Calculations on a neutral Al antisite on the Ga site in ordered Ga0.5Al0.5N (No. 129) (supercell of 32 atoms) with RS-DDH yield a calculated largest energy gap near the Fermi level of 3.578 eV and a calculated HOMO-LUMO gap of 3.578 eV.